Simulation summary

compound, symmetry, case, theory, remark, result
reaction Ir(C2H4)(Cp)* → Ir(C2H4)* + (Cp)* on Ir(111), -, -, r2SCAN+rVV10//rev-vdW-DF2, "the same calculation in rev-vdW-DF2 missed its lab check; an adsorbate's ring lies on the surface, and has nearly left its metal", activation barrier from the adsorbed reactant 0.38 eV
[Hf(OH)₆]²⁻(aq) + C₆H₆O(aq) ⇌ [Hf(C₆H₅O)(OH)₅]²⁻(aq) + H₂O, -, "ligand, in any protonation state: phenolate", ωB97M-V/C-PCM//B3LYP-D4 with no outer waters, "not checked against measurements, and ωB97M-V/SMD's mean absolute error on binding constants is 9.3 log units", log10 of the equilibrium constant at 25 °C 3.6
substitutional H on an O site in amorphous indium germanium oxide (In/Ge = 5/1), -, mean of the values at the individual sites, DD-PBE0 + transition-state theory with r2SCAN prefactors, a learned potential made the glass; not checked against measurements; in r2SCAN it would probably ionise first at some sites, "log10 of the lowest-barrier hop's rate per second (charge +1, H moves among the metals, at 100 °C) -6.5; log10 of the lowest-barrier hop's rate per second (charge +1, H moves among the metals, at 250 °C) -1.0; log10 of the lowest-barrier hop's rate per second (charge +1, H moves among the metals, at 400 °C) 2.0"
clean (0001) surface of β-Si₃N₄, -, "C atom (bonded to 2 F and C, and to Si of the surface) of intact adsorbed hexafluorobutadiene, areal coverage of 0.67 per square nanometer", HSE06 ΔSCF on r2SCAN+rVV10 geometries, "not checked against measurements; the surface is metastable, as it has a lower form; at best metastable, as a reacted form is lower", core-level C 1s binding-energy shift (relative to C bonded to 2 F and C in gaseous C4F6) -1.86 eV
Si3H8 adsorbed on Si-terminated PtSi(011) (axes b < a < c) precovered with 3.8 CH3 per nm², -, in-plane cell area 1.58 nm², r2SCAN+rVV10//rev-vdW-DF2, the same calculation in rev-vdW-DF2 missed its lab check on clean surfaces, adsorption energy (negative if bound) -0.55 eV; change in adsorption energy from the clean surface (positive if weaker) -0.03 eV
m-HfO₂, -, "hydrogen in an interstitial position adjacent to a barium substitutional on hafnium, lowest-energy configuration for each charge state", DD-r2SCAN, not checked against measurements, "relaxation volume (charge -1, Fermi level at the valence band top) 19.6 Å³; relaxation volume (charge -1, Fermi level at the conduction band bottom) 18.3 Å³; slope of the formation energy with tensile biaxial strain in the (001) plane (charge -1, Fermi level at the valence band top) -456 meV/%; slope of the formation energy with tensile strain under uniaxial stress along [100] (charge -1, Fermi level at the valence band top) -172 meV/%"
4H-SiC, P63mc, "Cl on C's site next to P on C's site, 4H polytype, charge -1, spin 1/2, on the hexagonal site of C and the quasi-cubic site of C, about C1 symmetry, nucleus: Si with 3 C at 1.83 to 1.84 Å and 1 Cl at 2.38 Å, with the most spin", DFT-HSE06, probably depends on the cell's size, net spin on the atom (in its Voronoi cell) 0.272 electrons; net s spin on the atom (in its PAW sphere) 0.009 electrons; net p spin on the atom (in its PAW sphere) 0.109 electrons; net d spin on the atom (in its PAW sphere) 0.015 electrons
the reaction Zr(CH3)2Cp2* → Zr(cyclo[CCHCHCHCH])(CH3)2(Cp)* + H* on Al-terminated D023-ZrAl3(110), -, -, r2SCAN+rVV10//rev-vdW-DF2, the same calculation in rev-vdW-DF2 missed its lab check, activation barrier from the adsorbed reactant 0.85 eV; energy of the transition state relative to the gas-phase reactant 0.00 eV
extra Pb atom in organosilicate glass (SiCOH) with CH₂ as a quarter of its bridges, -, "charge state +2, EF at midgap, averaged over the lowest-energy site of each cell", PBEsol on r2SCAN geometries, not checked against measurements; the glass is a bond-switching model, solution energy (against bulk Pb) 3.45 eV; solution energy (against a free Pb atom) 0.10 eV
amorphous Ga-Zn oxide (Ga:Zn = 1:5), -, "O atom (bonded to 4 Zn at 1.83 to 2.02 Å), defect-free, quenched sample 7", LAK on r2SCAN geometries, "such values missed their lab check; a learned potential made the glass; the sign means little, as η is near 1", quadrupole coupling C_Q of ¹⁷O 1.66 MHz
non-crystalline In–Ga–Zn oxide with [In]:[Ga]:[Zn] = 1:4:1, -, "O atom (bonded to 1 In, 1 Ga and 1 Zn; 3.42 Å from the defect) at an O vacancy (charge +2; the missing O was bonded to 1 In and 2 Ga; nearest metals Ga at 2.1 Å, In at 2.1 Å, Ga at 2.6 Å, Ga at 3.0 Å and In at 3.5 Å)", DFT-r2SCAN, "not checked against measurements; a learned potential made the glass; without the cell's charged background, about 0.2 eV higher per unit of positive charge; with the core hole its sign may differ", initial-state O 1s binding-energy shift (relative to its element's mean in the defect-free film) -0.19 eV; initial-state O 1s binding-energy shift (relative to the same atom without the defect) 0.41 eV
breakdown of CNH already adsorbed on Al/Ru-terminated RuAl(110) into NH* and adsorbed C, -, -, harmonic transition-state theory on rev-vdW-DF2, this method missed its lab check on barriers, "log10 of the forward rate constant in s⁻¹ (200 °C) 1.6; log10 of the forward rate constant in s⁻¹ (300 °C) 3.3; log10 of the forward rate constant in s⁻¹ (400 °C) 4.6; log10 of the backward rate constant in s⁻¹ (300 °C, per site at unit coverages) -1.1"
reaction in which H₂O₂ oxidizes the Si-Si bond of the silicon model cluster Si(SiH₃)F₂-SiH₃ in water, -, "stepwise oxidation mechanism, 6 additional explicit waters, etchant concentration 1 mol/L", r2SCAN-D4/SMD//B3LYP-D4, this method missed its lab check; the change with temperature is unreliable, "log10 of the Eyring rate per bond in s⁻¹ (80 °C, 1 mol/L of etchant) 7.8"
RuCp2 adsorbed on Ru(10-15) precovered with 11.8 H per nm², -, 1.69 nm² cell, optB88-vdW//rev-vdW-DF2, "the same calculation in rev-vdW-DF2 missed its lab check on clean surfaces; an adsorbate's ring lies on the surface, and has nearly left its metal", adsorption energy (negative if bound) -1.97 eV
Al₀.₂₅Ga₀.₇₅N grown pseudomorphically on GaN(0001), -, Ga atom (bonded to 1 H at 1.83 Å and 4 N at 1.97 to 2.03 Å; bonded to the added H; 1.6 Å into the GaN from the interface at the N face (000-1) of GaN) at interstitial H (charge -1; 2.3 Å into the GaN from the interface at the N face (000-1) of GaN) in a stack, PBEsol ΔSCF on HSE06 geometries, atoms' shifts narrowly missed their lab check; one small model of the interface; the alloy is an ordered stand-in, core-level Ga 2p binding-energy shift (relative to the mean line inside the GaN without the defect) -0.69 eV; initial-state part of the Ga 2p shift (relative to the mean line inside the GaN without the defect) -0.68 eV; final-state (screening) part of the Ga 2p shift (relative to the mean line inside the GaN without the defect) -0.01 eV
"α-Al₂O₃(0001), hydroxylated, 15.3 bridging OH groups/nm²", -, "reaction O-AlMe2* + N2O → O-AlMe(OMe)* + N2 (oxidant's insertion; following O-H* + AlMe3 → O-AlMe2* + CH4; the grafted Al is bonded to one O and one OH of the surface), A = 1.37 nm² per surface cell", transition-state theory on RPBE//r2SCAN+rVV10, not checked against measurements, "log10 of the rate of crossing the barrier in s⁻¹ (from the gas at 1 Torr, per free site, 100 °C) -21.5; log10 of the rate of crossing the barrier in s⁻¹ (from the gas at 1 Torr, per free site, 200 °C) -16.4; log10 of the rate of crossing the barrier in s⁻¹ (from the gas at 1 Torr, per free site, 300 °C) -13.1; log10 of the rate of crossing the barrier in s⁻¹ (from the gas at 1 Torr, per free site, 400 °C) -10.7"
hexagonal Al1 C1 Ta2, P6₃/mmc, bismuth substitutional on tantalum, optB86b-vdW on r2SCAN geometries, not checked against measurements, solution energy (against bulk Bi and bulk Ta) 5.02 eV
non-crystalline In–Ga–Zn oxide with [In]:[Ga]:[Zn] = 3:1:2, -, "In atom (bonded to 5 O; to 6 O without the defect; 2.56 Å from the defect) at an O vacancy (charge +2; the missing O was bonded to 2 In and 1 Zn; nearest metals Zn at 2.2 Å, In at 2.6 Å, In at 2.6 Å, Zn at 2.9 Å and In at 3.1 Å)", LAK on r2SCAN geometries, "such values missed their lab check, which had only other elements; a learned potential made the glass", quadrupole coupling C_Q of ¹¹⁵In -242 MHz
polar o-Hf₀.₅Zr₀.₅O₂ co-doped on the cation sublattice with Y (3.12%) and P (3.12%), -, "unstressed, disorder represented by a single Hf₁₅Zr₁₅YPO₆₄ quasirandom cell", DFT (LDA), -, mean static permittivity (at fixed strain) 23.0; static permittivity along the long axis a (at fixed strain) 20.1; static permittivity along b (at fixed strain) 24.5; static permittivity along the polar axis c (at fixed strain) 24.2
gas-phase protolysis Rh(MeCp)(chd) + HBr → Rh(chd)Br + MeCpH, -, "MeCpH: 1-methylcyclopentadiene, chd: 1,3-cyclohexadiene", r2SCAN-D4//ωB97X-D3(BJ), the same calculation in ωB97M-V missed its lab check on transition metals' reaction enthalpies, reaction enthalpy at 298 K 65.4 kJ/mol
wurtzite GaN with In on 16.7% of the cation sites, -, "(0001) film at -3% biaxial strain, one quasi-random Ga40In8N48 cell, uniform polarization reversal through the layered hexagonal structure", HSE06 on r2SCAN+rVV10 geometries, not checked against measurements, switching barrier 644.0 meV per formula unit
hexagonal S2 W1, P6₃/mmc, "2H, uniaxial tensile stress along [0001]", optB88-vdW, -, true tensile stress (at 1% tensile strain) 0.41 GPa; true tensile stress (at 2.5% tensile strain) 0.91 GPa; true tensile stress (at 5% tensile strain) 1.48 GPa; true tensile stress (at 7.5% tensile strain) 1.76 GPa; true tensile stress (at 8.8% tensile strain) 1.83 GPa; true tensile stress (at 10% tensile strain) 1.86 GPa
amorphous Ga2O3, -, "Ga atom (bonded to 6 O; 3.53 Å from the defect) at an O vacancy holding one H (charge +1; as H on metal; the missing O was bonded to 3 Ga; nearest metals Ga at 1.6 Å, Ga at 2.8 Å, Ga at 3.0 Å, Ga at 3.1 Å and Ga at 3.3 Å)", DFT-r2SCAN, such values missed their lab check; a learned potential made the glass, quadrupole coupling C_Q of ⁷¹Ga -22.2 MHz; field-gradient asymmetry η 0.45
TaH(CH₃O)₄···CH₃OSiH₂SiH₃ product complex formed by gas-phase ligand exchange between Ta(CH₃O)₅ and Si₂H₆, -, 2S+1 = 1, ωB97X-D3(BJ), -, Si-O distance (bond that the reaction forms) 1.70 Å; Si-O Mayer bond order (bond that the reaction forms) 0.90
adsorbed PH₃ on clean GaSb(110), -, associative (non-dissociative) adsorption at 0.63 nm⁻², HSE06-D3//r2SCAN+rVV10, the same calculation in r2SCAN+rVV10 missed its lab check, adsorption energy (negative if bound) -0.96 eV
a 4-layer stack of GaSe in AbbA CaaC BccB CbbC stacking, -, "sites lettered from the bottom, anions in capitals", DFT (LDA), not checked against measurements, valence band maximum relative to the vacuum above -5.311 eV; conduction band minimum relative to the vacuum above -4.111 eV
amorphous In-Ga oxide (In:Ga = 2:1), -, "In atom (bonded to 4 O; to 6 O without the defect; 2.39 Å from the defect) at interstitial H (charge -1; as a hydroxyl; nearest metals Ga at 2.3 Å, In at 2.4 Å, In at 2.5 Å, In at 2.7 Å and In at 2.8 Å)", LAK on r2SCAN geometries, "such values missed their lab check, which had only other elements; a learned potential made the glass; it may ionize in a larger cell; metals trap two of the electrons, and in HSE06 such forms are almost never as stable as charge +1", quadrupole coupling C_Q of ¹¹⁵In -184 MHz
LiF(100), -, "ligand transfer F* + GaCl3 → Cl* + GaFCl2, which hands Cl to a top Li atom (originally bonded to 5 F), surface area of 1.18 nm² per cell", RPBE//r2SCAN+rVV10, r2SCAN+rVV10 missed its lab check on barriers; no saddle was found; the product has a lower form, activation barrier (from the adsorbed state) 2.21 eV
amorphous In-Ga-Zn oxide (In:Ga:Zn = 2:3:1), -, "O atom (neighbours Ga at 1.92 Å (which has 4 O), Ga at 1.99 Å (5 O), In at 2.29 Å (5 O), In at 2.49 Å (5 O); 2.53 Å from the defect) at an O vacancy (charge +2; the missing O was bonded to 2 In and 2 Ga; nearest metals Ga at 2.1 Å, In at 2.3 Å, Ga at 2.4 Å, In at 2.7 Å and Ga at 3.3 Å)", LAK with a full core hole on r2SCAN geometries, such values missed their lab check; a learned potential made the glass, shift of the onset of the O K-edge absorption (relative to the same atom without the defect) 0.19 eV; shift of the centroid of the O K-edge absorption (relative to the same atom without the defect) -0.24 eV
wurtzite GaN, -, "phosphorus substitutional on nitrogen adjacent to a fluorine substitutional on nitrogen, charge +1, spin 1/2, about C1 symmetry, nucleus: N with 4 Ga at 1.92 to 1.96 Å, 3.43 Å from the atom with the most spin, mean of 2 alike", PBEsol on HSE06 geometries, "this charge is never the stable one; the sign means little, as η is near 1", quadrupole coupling eQVzz/h of ¹⁴N 0.32 MHz
Ge-I, -, "substitutional sulfur adjacent to substitutional indium, at the measured lattice, charge 0, spin 1/2, about C3v symmetry, nucleus: Ge with 4 Ge at 2.45 Å, 6.1 Å from the atom with the most spin, mean of 6 alike", r2SCAN on HSE06 geometries, the cell is far too small for this state; sensitive to the k-mesh; the isotropic part lacks core polarization, isotropic ⁷³Ge hyperfine coupling a -17.7 MHz; axial ⁷³Ge hyperfine coupling b (A∥ = a + 2b) -0.47 MHz
wurtzite polymorph of AlN with As substituting for 2.08 of every 100 anions, -, "zero stress, Al₄₈N₄₇As supercell, lowest-energy unconstrained polarization switching path found for 48 formula units", HSE06 on r2SCAN+rVV10 geometries, -, computed band gap (at the transition state) 4.06 eV